Calculated properties

## tetragonal AgCuHgS<sub>4</sub>Si (space group I-4, No. 82), Eu<sub>Hg</sub> defect, growth conditions most conducive to defect formation
r2SCAN with HSE06 band edges results
formation energy ΔE<sub>f</sub> with the Fermi level at the center of the bandgap: 0.58 eV